DFT results

DFT-r2SCAN predicts that tetragonal AgCu2La2 (space group P4/mbm) (remark: doubtful) has a density of states N(E) averaged over approximately EF ± 0.2 eV of 0.632 states/eV per atom.

DFT-r2SCAN gives Ti3Co5 (space group Im-3m) (remark: doubtful: it includes the strain energy of another functional's geometry) a formation energy of -0.24 eV/atom.

rev-vdW-DF2 predicts that CdSnO2 (space group P21/m) has a theoretical bandgap energy of 0.56 eV.

MACE-MPA-0 (machine-learned potential) predicts that hexagonal PbPt (space group P6_3/mmc) has a bulk modulus of 81 GPa.

GLLB-SC predicts that GaAlBN3 (space group P3m1) (at 3 GPa) has an average electron effective mass of 0.36 m0.

DFT (LDA) predicts that monoclinic GaB3N3As (space group Cm) (pressurized to 2 GPa) has an average electron effective mass of 0.68 m0.

PET-OMat-S (machine-learned potential) predicts that Ca10As5ClBr4 (space group R-3m) has a formation energy of -1.62 eV/atom.

DFT-PBEsol gives orthorhombic SnHf2GeO8 (space group Immm) a V/N of 11.7 Å3/atom.

DFT-r2SCAN predicts that L12 Cu3Ag (space group Pm-3m) (+2% biaxial strain in the (001) plane, other dimensions held) (remark: doubtful) has a Fermi-surface average of vF of 9.018 10⁵ m/s.

DFT-PBE predicts that cubic Pb2Ni21C6 (space group Fm-3m) has a largest local magnetic moment (spin contribution) of 0.000 μB.

DFT-r2SCAN predicts that monoclinic ZnSnTe2 (space group Cm) has a theoretical bandgap energy of 0.00 eV.

PBE+D3 predicts that rhombohedral ZnMgO2 (space group R3m) (ε_biax = +0.8% in the (0001) plane) has a V/N of 12.4 Å3/atom.

DFT-PBE gives orthorhombic sodium ferrate(V) (Na3FeO4) (space group Pmn2_1) (ε_biax = +1.6% in the (001) plane) a largest local magnetic moment (spin contribution) of 2.105 μB.

vdW-DF2 predicts that hexagonal CuAl (space group P-6m2) (+2.4% biaxial (0001) strain at constant perpendicular cell length) (remark: without LO-TO splitting) has a maximum zone-center phonon frequency (no LO-TO splitting) of 276 cm^-1.

DFT-PBEsol gives a two-dimensional (2D) nanosheet of NbHfSe3Te a mean nearest-neighbour distance of 2.638 angstrom, a thickness d from the bottommost to the topmost atom of 3.490 angstrom, an a-axis length of 3.580 angstrom, a unit-cell edge length b of 6.246 angstrom and a mean distance between the niobium site and the 6 closest atoms of 2.667 angstrom.

SevenNet-l3i5 (machine-learned potential) predicts that cubic Al2ScLaO6 (space group Fm-3m) has a longitudinal acoustic velocity (polycrystalline average) of 8.193 km s⁻¹, a polycrystalline shear wave velocity of 4.629 km s⁻¹ and an elastic Debye temperature θD of 701.7 K.